First-principles data

When a short-circuited RhAl(001)/Zn0.67Mg0.33O(0001)/RhAl(001) capacitor with a wurtzite film and Rh-terminated electrodes (8 cation planes thick, ordered alloy with zigzag chains of the rarer cation, CsCl-type RhAl strained to fit the film, abrupt single-domain model, at the interface that the polarization points toward) is calculated with r2SCAN+rVV10 (remark: not checked against measurements; the electrode is strained by up to 5.8%), the areal density of Zn(film)–Rh(electrode) contacts is 22.0 per nm², the min. contact length (film Zn to electrode Rh) is 2.59 angstrom, the average Zn(film)–Rh(electrode) contact distance is 2.77 angstrom, the areal density of Mg(film)–Rh(electrode) contacts is 9.8 per nm², the min. contact length (film Mg to electrode Rh) is 2.76 angstrom and the average Mg(film)–Rh(electrode) contact distance is 2.88 angstrom.